crystal & space group & case & functional & result \\
\hline
In$_2$GeS & I$\bar{4}$2d, #122 & temperature: 900, bands: hse06, carriers: holes, doping: 19 & AMSET without the carriers' screening of phonons (r²SCAN's bands fitted to HSE06's, with spin-orbit coupling) & μ$_h$ (AMSET, 900 K) 7 cm2/V·s; second-best-axis μ$_p$ at 900 K computed with AMSET 7 cm2/V·s; Fröhlich scattering fraction for holes in the impurity-free crystal at 900 K 87 %; polar optical phonon scattering rate of holes in the pure crystal at 900 K 154.5 per ps; hole drift mobility μ computed using AMSET at a carrier density of 10¹⁹ cm⁻³ and 900 K 6 cm2/V·s; AMSET electrical conductivity at 900 K for a hole concentration of 10¹⁹ cm⁻³ 13 S/cm \\
PdAu$_2$Si$_2$Se$_6$ & Pbam, #55 & temperature: 900, bands: hse06, carriers: holes, doping: 19 & AMSET without the carriers' screening of phonons (r²SCAN's bands fitted to HSE06's, with spin-orbit coupling) & μ$_h$ (AMSET, 900 K) 7 cm2/V·s; second-best-axis μ$_p$ at 900 K computed with AMSET 5 cm2/V·s; Fröhlich scattering fraction for holes in the impurity-free crystal at 900 K 76 %; polar optical phonon scattering rate of holes in the pure crystal at 900 K 127.9 per ps; hole drift mobility μ computed using AMSET at a carrier density of 10¹⁹ cm⁻³ and 900 K 5 cm2/V·s; AMSET electrical conductivity at 900 K for a hole concentration of 10¹⁹ cm⁻³ 9 S/cm \\
lithium barium hydride (LiBaH$_3$) & Pm$\bar{3}$m, #221 & temperature: 900, bands: hse06, carriers: holes, doping: 19 & AMSET without the carriers' screening of phonons (r²SCAN's bands fitted to HSE06's, with spin-orbit coupling) & μ$_h$ (AMSET, 900 K) 21 cm2/V·s; second-best-axis μ$_p$ at 900 K computed with AMSET 21 cm2/V·s; Fröhlich scattering fraction for holes in the impurity-free crystal at 900 K 97 %; polar optical phonon scattering rate of holes in the pure crystal at 900 K 183.1 per ps; hole drift mobility μ computed using AMSET at a carrier density of 10¹⁹ cm⁻³ and 900 K 18 cm2/V·s; AMSET electrical conductivity at 900 K for a hole concentration of 10¹⁹ cm⁻³ 29 S/cm \\
La2YAlTe6 & Cmc21 & temperature: 900, bands: hse06, carriers: holes, doping: 19 & AMSET without the carriers' screening of phonons (r²SCAN's bands fitted to HSE06's, with spin-orbit coupling) & μ$_h$ (AMSET, 900 K) 5 cm2/V·s; second-best-axis μ$_p$ at 900 K computed with AMSET 4 cm2/V·s; Fröhlich scattering fraction for holes in the impurity-free crystal at 900 K 95 %; polar optical phonon scattering rate of holes in the pure crystal at 900 K 286.0 per ps; hole drift mobility μ computed using AMSET at a carrier density of 10¹⁹ cm⁻³ and 900 K 4 cm2/V·s; AMSET electrical conductivity at 900 K for a hole concentration of 10¹⁹ cm⁻³ 7 S/cm \\
lithium gallium silicide (LiGa$_6$Si) & Cmce, #64 & temperature: 900, bands: hse06, carriers: holes, doping: 19 & AMSET without the carriers' screening of phonons (r²SCAN's bands fitted to HSE06's, with spin-orbit coupling) & μ$_h$ (AMSET, 900 K) 36 cm2/V·s; second-best-axis μ$_p$ at 900 K computed with AMSET 42 cm2/V·s; Fröhlich scattering fraction for holes in the impurity-free crystal at 900 K 93 %; polar optical phonon scattering rate of holes in the pure crystal at 900 K 90.0 per ps; hole drift mobility μ computed using AMSET at a carrier density of 10¹⁹ cm⁻³ and 900 K 33 cm2/V·s; AMSET electrical conductivity at 900 K for a hole concentration of 10¹⁹ cm⁻³ 53 S/cm \\
InRh3S6 & I41/amd & temperature: 900, bands: hse06, carriers: holes, doping: 19 & AMSET without the carriers' screening of phonons (r²SCAN's bands fitted to HSE06's, with spin-orbit coupling) & μ$_h$ (AMSET, 900 K) 4 cm2/V·s; second-best-axis μ$_p$ at 900 K computed with AMSET 4 cm2/V·s; Fröhlich scattering fraction for holes in the impurity-free crystal at 900 K 94 %; polar optical phonon scattering rate of holes in the pure crystal at 900 K 82.0 per ps; hole drift mobility μ computed using AMSET at a carrier density of 10¹⁹ cm⁻³ and 900 K 3 cm2/V·s; AMSET electrical conductivity at 900 K for a hole concentration of 10¹⁹ cm⁻³ 4 S/cm \\
Ge$_2$As$_3$P & Pmm2, #25 & temperature: 900, bands: hse06, carriers: holes, doping: 19 & AMSET without the carriers' screening of phonons (r²SCAN's bands fitted to HSE06's, with spin-orbit coupling) & μ$_h$ (AMSET, 900 K) 52 cm2/V·s; second-best-axis μ$_p$ at 900 K computed with AMSET 42 cm2/V·s; Fröhlich scattering fraction for holes in the impurity-free crystal at 900 K 75 %; polar optical phonon scattering rate of holes in the pure crystal at 900 K 26.0 per ps; hole drift mobility μ computed using AMSET at a carrier density of 10¹⁹ cm⁻³ and 900 K 31 cm2/V·s; AMSET electrical conductivity at 900 K for a hole concentration of 10¹⁹ cm⁻³ 50 S/cm \\
CdSb$_2$O$_4$ & P4$_2$/mbc, #135 & temperature: 900, bands: hse06, carriers: holes, doping: 19 & AMSET without the carriers' screening of phonons (r²SCAN's bands fitted to HSE06's, with spin-orbit coupling) & μ$_h$ (AMSET, 900 K) 1 cm2/V·s; second-best-axis μ$_p$ at 900 K computed with AMSET 1 cm2/V·s; Fröhlich scattering fraction for holes in the impurity-free crystal at 900 K 98 %; polar optical phonon scattering rate of holes in the pure crystal at 900 K 1066.8 per ps; hole drift mobility μ computed using AMSET at a carrier density of 10¹⁹ cm⁻³ and 900 K 1 cm2/V·s; AMSET electrical conductivity at 900 K for a hole concentration of 10¹⁹ cm⁻³ 1 S/cm \\
antiperovskite Ca$_3$BiN & - & - & AMSET without the carriers' screening of phonons (r²SCAN's bands fitted to HSE06's, with spin-orbit coupling) & μ$_h$ (AMSET, 900 K) 54 cm2/V·s; AMSET power factor S²σ at optimal hole doping at 900 K 7.6 μW/(cm K²); AMSET thermopower at 900 K for 10¹⁹ cm⁻³ hole doping 266 μV K⁻¹; peak p-type ZT at 900 K with an assumed lattice thermal conductivity 0.50; second-best-axis μ$_p$ at 900 K computed with AMSET 54 cm2/V·s; polar optical phonon scattering rate of holes in the pure crystal at 900 K 148.1 per ps \\
thallium copper sulfide (TlCu$_3$S$_2$) & P2$_1$/c, #14 & - & AMSET without the carriers' screening of phonons (r²SCAN's bands fitted to HSE06's, with spin-orbit coupling) & μ$_h$ (AMSET, 900 K) 2 cm2/V·s; AMSET power factor S²σ at optimal hole doping at 900 K 6.3 μW/(cm K²); AMSET thermopower at 900 K for 10¹⁹ cm⁻³ hole doping 523 μV K⁻¹; peak p-type ZT at 900 K with an assumed lattice thermal conductivity 0.45; second-best-axis μ$_p$ at 900 K computed with AMSET 1 cm2/V·s; polar optical phonon scattering rate of holes in the pure crystal at 900 K 523.2 per ps \\
intermetallic La$_3$Cu$_3$Bi$_4$ & I$\bar{4}$3d, #220 & temperature: 900, bands: hse06, carriers: holes, doping: 19 & AMSET without the carriers' screening of phonons (r²SCAN's bands fitted to HSE06's, with spin-orbit coupling) & μ$_h$ (AMSET, 900 K) 61 cm2/V·s; second-best-axis μ$_p$ at 900 K computed with AMSET 61 cm2/V·s; Fröhlich scattering fraction for holes in the impurity-free crystal at 900 K 95 %; polar optical phonon scattering rate of holes in the pure crystal at 900 K 33.1 per ps; hole drift mobility μ computed using AMSET at a carrier density of 10¹⁹ cm⁻³ and 900 K 58 cm2/V·s; AMSET electrical conductivity at 900 K for a hole concentration of 10¹⁹ cm⁻³ 475 S/cm \\
Ag$_2$MgGeSe$_4$ & I$\bar{4}$2m, #121 & temperature: 900, bands: hse06, carriers: holes, doping: 19 & AMSET without the carriers' screening of phonons (r²SCAN's bands fitted to HSE06's, with spin-orbit coupling) & μ$_h$ (AMSET, 900 K) 6 cm2/V·s; second-best-axis μ$_p$ at 900 K computed with AMSET 6 cm2/V·s; Fröhlich scattering fraction for holes in the impurity-free crystal at 900 K 90 %; polar optical phonon scattering rate of holes in the pure crystal at 900 K 224.2 per ps; hole drift mobility μ computed using AMSET at a carrier density of 10¹⁹ cm⁻³ and 900 K 5 cm2/V·s; AMSET electrical conductivity at 900 K for a hole concentration of 10¹⁹ cm⁻³ 8 S/cm \\
NaCdSb & Pnma & temperature: 900, bands: hse06, carriers: holes, doping: 19 & AMSET without the carriers' screening of phonons (r²SCAN's bands fitted to HSE06's, with spin-orbit coupling) & μ$_h$ (AMSET, 900 K) 18 cm2/V·s; second-best-axis μ$_p$ at 900 K computed with AMSET 17 cm2/V·s; Fröhlich scattering fraction for holes in the impurity-free crystal at 900 K 95 %; polar optical phonon scattering rate of holes in the pure crystal at 900 K 159.9 per ps; hole drift mobility μ computed using AMSET at a carrier density of 10¹⁹ cm⁻³ and 900 K 17 cm2/V·s; AMSET electrical conductivity at 900 K for a hole concentration of 10¹⁹ cm⁻³ 34 S/cm \\
zinc tin oxide (ZnSnO$_2$) & C2/m, #12 & - & AMSET without the carriers' screening of phonons (r²SCAN's bands fitted to HSE06's, with spin-orbit coupling) & μ$_h$ (AMSET, 900 K) 0.0 cm2/V·s; AMSET power factor S²σ at optimal hole doping at 900 K 3.3 μW/(cm K²); AMSET thermopower at 900 K for 10¹⁹ cm⁻³ hole doping 616 μV K⁻¹; peak p-type ZT at 900 K with an assumed lattice thermal conductivity 0.27; second-best-axis μ$_p$ at 900 K computed with AMSET 0.0 cm2/V·s; polar optical phonon scattering rate of holes in the pure crystal at 900 K 764.6 per ps \\
PdSiSe$_3$ & C2/m, #12 & - & AMSET without the carriers' screening of phonons (r²SCAN's bands fitted to HSE06's, with spin-orbit coupling) & μ$_h$ (AMSET, 900 K) 6 cm2/V·s; AMSET thermopower at 900 K for 10¹⁹ cm⁻³ hole doping 591 μV K⁻¹; second-best-axis μ$_p$ at 900 K computed with AMSET 6 cm2/V·s; polar optical phonon scattering rate of holes in the pure crystal at 900 K 86.7 per ps; Fröhlich scattering fraction for holes in the impurity-free crystal at 900 K 63 %; p-type power factor anisotropy at 900 K (AMSET, best-axis peak over worst-axis value at the same doping) 2.9 \\
intermetallic Ba$_3$Al$_2$Bi$_4$ & C2/c, #15 & temperature: 900, bands: hse06, carriers: holes, doping: 19 & AMSET without the carriers' screening of phonons (r²SCAN's bands fitted to HSE06's, with spin-orbit coupling) & μ$_h$ (AMSET, 900 K) 33 cm2/V·s; second-best-axis μ$_p$ at 900 K computed with AMSET 22 cm2/V·s; Fröhlich scattering fraction for holes in the impurity-free crystal at 900 K 97 %; polar optical phonon scattering rate of holes in the pure crystal at 900 K 167.0 per ps; hole drift mobility μ computed using AMSET at a carrier density of 10¹⁹ cm⁻³ and 900 K 29 cm2/V·s; AMSET electrical conductivity at 900 K for a hole concentration of 10¹⁹ cm⁻³ 54 S/cm \\
ScGeSbTe$_4$ & Pnma, #62 & - & AMSET without the carriers' screening of phonons (r²SCAN's bands fitted to HSE06's, with spin-orbit coupling) & μ$_h$ (AMSET, 900 K) 6 cm2/V·s; AMSET power factor S²σ at optimal hole doping at 900 K 5.5 μW/(cm K²); AMSET thermopower at 900 K for 10¹⁹ cm⁻³ hole doping 259 μV K⁻¹; peak p-type ZT at 900 K with an assumed lattice thermal conductivity 0.39; second-best-axis μ$_p$ at 900 K computed with AMSET 3 cm2/V·s; polar optical phonon scattering rate of holes in the pure crystal at 900 K 237.7 per ps \\
magnesium cadmium antimonide (Mg$_3$Cd$_5$Sb$_8$) & P1, #1 & temperature: 900, bands: hse06, carriers: holes, doping: 19 & AMSET without the carriers' screening of phonons (r²SCAN's bands fitted to HSE06's, with spin-orbit coupling) & μ$_h$ (AMSET, 900 K) 46 cm2/V·s; second-best-axis μ$_p$ at 900 K computed with AMSET 36 cm2/V·s; Fröhlich scattering fraction for holes in the impurity-free crystal at 900 K 97 %; polar optical phonon scattering rate of holes in the pure crystal at 900 K 86.6 per ps; hole drift mobility μ computed using AMSET at a carrier density of 10¹⁹ cm⁻³ and 900 K 42 cm2/V·s; AMSET electrical conductivity at 900 K for a hole concentration of 10¹⁹ cm⁻³ 68 S/cm \\
Y$_3$AgCuAuTe$_6$ & Cm, #8 & - & AMSET without the carriers' screening of phonons (r²SCAN's bands fitted to HSE06's, with spin-orbit coupling) & μ$_h$ (AMSET, 900 K) 15 cm2/V·s; AMSET power factor S²σ at optimal hole doping at 900 K 7.0 μW/(cm K²); AMSET thermopower at 900 K for 10¹⁹ cm⁻³ hole doping 335 μV K⁻¹; peak p-type ZT at 900 K with an assumed lattice thermal conductivity 0.43; second-best-axis μ$_p$ at 900 K computed with AMSET 11 cm2/V·s; polar optical phonon scattering rate of holes in the pure crystal at 900 K 215.7 per ps \\
BaSnS3 & Pnma & temperature: 900, bands: hse06, carriers: holes, doping: 19 & AMSET without the carriers' screening of phonons (r²SCAN's bands fitted to HSE06's, with spin-orbit coupling) & μ$_h$ (AMSET, 900 K) 2 cm2/V·s; second-best-axis μ$_p$ at 900 K computed with AMSET 2 cm2/V·s; Fröhlich scattering fraction for holes in the impurity-free crystal at 900 K 97 %; polar optical phonon scattering rate of holes in the pure crystal at 900 K 769.7 per ps; hole drift mobility μ computed using AMSET at a carrier density of 10¹⁹ cm⁻³ and 900 K 2 cm2/V·s; AMSET electrical conductivity at 900 K for a hole concentration of 10¹⁹ cm⁻³ 3 S/cm \\
AgInTeSe & I212121 & temperature: 900, bands: hse06, carriers: holes, doping: 19 & AMSET without the carriers' screening of phonons (r²SCAN's bands fitted to HSE06's, with spin-orbit coupling) & μ$_h$ (AMSET, 900 K) 14 cm2/V·s; second-best-axis μ$_p$ at 900 K computed with AMSET 14 cm2/V·s; Fröhlich scattering fraction for holes in the impurity-free crystal at 900 K 89 %; polar optical phonon scattering rate of holes in the pure crystal at 900 K 140.7 per ps; hole drift mobility μ computed using AMSET at a carrier density of 10¹⁹ cm⁻³ and 900 K 12 cm2/V·s; AMSET electrical conductivity at 900 K for a hole concentration of 10¹⁹ cm⁻³ 20 S/cm \\
LaNb3S6 & P6322 & temperature: 900, carriers: holes, doping: 19 & AMSET, without screening, in r²SCAN with spin-orbit coupling & μ$_h$ (AMSET, 900 K) 12 cm2/V·s; AMSET thermopower at 900 K for 10¹⁹ cm⁻³ hole doping 473 μV K⁻¹; AMSET power factor S²σ at optimal hole doping at 900 K 18.5 μW/(cm K²) \\
Ag$_2$InGaTe$_2$Se$_2$ & Pc, #7 & - & AMSET without the carriers' screening of phonons (r²SCAN's bands fitted to HSE06's, with spin-orbit coupling) & μ$_h$ (AMSET, 900 K) 10 cm2/V·s; AMSET power factor S²σ at optimal hole doping at 900 K 9.4 μW/(cm K²); AMSET thermopower at 900 K for 10¹⁹ cm⁻³ hole doping 444 μV K⁻¹; peak p-type ZT at 900 K with an assumed lattice thermal conductivity 0.65; second-best-axis μ$_p$ at 900 K computed with AMSET 9 cm2/V·s; polar optical phonon scattering rate of holes in the pure crystal at 900 K 170.2 per ps \\
yttrium bismuth oxide (Y$_2$Bi$_2$O$_7$) & P2$_1$, #4 & - & AMSET without the carriers' screening of phonons (r²SCAN's bands fitted to HSE06's, with spin-orbit coupling) & μ$_h$ (AMSET, 900 K) 0.0 cm2/V·s; AMSET power factor S²σ at optimal hole doping at 900 K 0.2 μW/(cm K²); AMSET thermopower at 900 K for 10¹⁹ cm⁻³ hole doping 561 μV K⁻¹; peak p-type ZT at 900 K with an assumed lattice thermal conductivity 0.02; second-best-axis μ$_p$ at 900 K computed with AMSET 0.0 cm2/V·s; polar optical phonon scattering rate of holes in the pure crystal at 900 K 690.5 per ps \\
PaCoGe & Pnma & - & AMSET without the carriers' screening of phonons (r²SCAN's bands fitted to HSE06's, with spin-orbit coupling) & μ$_h$ (AMSET, 900 K) 18 cm2/V·s; AMSET power factor S²σ at optimal hole doping at 900 K 50.0 μW/(cm K²); AMSET thermopower at 900 K for 10¹⁹ cm⁻³ hole doping 197 μV K⁻¹; peak p-type ZT at 900 K with an assumed lattice thermal conductivity 1.69; second-best-axis μ$_p$ at 900 K computed with AMSET 20 cm2/V·s; polar optical phonon scattering rate of holes in the pure crystal at 900 K 70.9 per ps \\
half-Heusler TaFeSb & F-43m & temperature: 900, bands: hse06, carriers: holes, doping: 19 & AMSET without the carriers' screening of phonons (r²SCAN's bands fitted to HSE06's, with spin-orbit coupling) & μ$_h$ (AMSET, 900 K) 13 cm2/V·s; second-best-axis μ$_p$ at 900 K computed with AMSET 13 cm2/V·s; Fröhlich scattering fraction for holes in the impurity-free crystal at 900 K 93 %; polar optical phonon scattering rate of holes in the pure crystal at 900 K 116.0 per ps; hole drift mobility μ computed using AMSET at a carrier density of 10¹⁹ cm⁻³ and 900 K 13 cm2/V·s; AMSET electrical conductivity at 900 K for a hole concentration of 10¹⁹ cm⁻³ 21 S/cm \\
Li2HfTiRhIrGeSi & R3m & temperature: 900, bands: hse06, carriers: holes, doping: 19 & AMSET without the carriers' screening of phonons (r²SCAN's bands fitted to HSE06's, with spin-orbit coupling) & μ$_h$ (AMSET, 900 K) 7 cm2/V·s; second-best-axis μ$_p$ at 900 K computed with AMSET 7 cm2/V·s; Fröhlich scattering fraction for holes in the impurity-free crystal at 900 K 92 %; polar optical phonon scattering rate of holes in the pure crystal at 900 K 155.4 per ps; hole drift mobility μ computed using AMSET at a carrier density of 10¹⁹ cm⁻³ and 900 K 7 cm2/V·s; AMSET electrical conductivity at 900 K for a hole concentration of 10¹⁹ cm⁻³ 11 S/cm \\
AgCuMgGeTe$_4$ & I$\bar{4}$, #82 & temperature: 900, bands: hse06, carriers: holes, doping: 19 & AMSET without the carriers' screening of phonons (r²SCAN's bands fitted to HSE06's, with spin-orbit coupling) & μ$_h$ (AMSET, 900 K) 44 cm2/V·s; second-best-axis μ$_p$ at 900 K computed with AMSET 42 cm2/V·s; Fröhlich scattering fraction for holes in the impurity-free crystal at 900 K 86 %; polar optical phonon scattering rate of holes in the pure crystal at 900 K 55.2 per ps; hole drift mobility μ computed using AMSET at a carrier density of 10¹⁹ cm⁻³ and 900 K 35 cm2/V·s; AMSET electrical conductivity at 900 K for a hole concentration of 10¹⁹ cm⁻³ 57 S/cm \\
YBi3Te6 & R-3m & temperature: 900, bands: hse06, carriers: holes, doping: 19 & AMSET without the carriers' screening of phonons (r²SCAN's bands fitted to HSE06's, with spin-orbit coupling) & μ$_h$ (AMSET, 900 K) 4 cm2/V·s; second-best-axis μ$_p$ at 900 K computed with AMSET 5 cm2/V·s; Fröhlich scattering fraction for holes in the impurity-free crystal at 900 K 91 %; polar optical phonon scattering rate of holes in the pure crystal at 900 K 291.7 per ps; hole drift mobility μ computed using AMSET at a carrier density of 10¹⁹ cm⁻³ and 900 K 4 cm2/V·s; AMSET electrical conductivity at 900 K for a hole concentration of 10¹⁹ cm⁻³ 10 S/cm \\
Ag$_2$Au$_2$SiSe$_4$ & C2, #5 & temperature: 900, bands: hse06, carriers: holes, doping: 19 & AMSET without the carriers' screening of phonons (r²SCAN's bands fitted to HSE06's, with spin-orbit coupling) & μ$_h$ (AMSET, 900 K) 15 cm2/V·s; second-best-axis μ$_p$ at 900 K computed with AMSET 14 cm2/V·s; Fröhlich scattering fraction for holes in the impurity-free crystal at 900 K 92 %; polar optical phonon scattering rate of holes in the pure crystal at 900 K 209.6 per ps; hole drift mobility μ computed using AMSET at a carrier density of 10¹⁹ cm⁻³ and 900 K 14 cm2/V·s; AMSET electrical conductivity at 900 K for a hole concentration of 10¹⁹ cm⁻³ 23 S/cm \\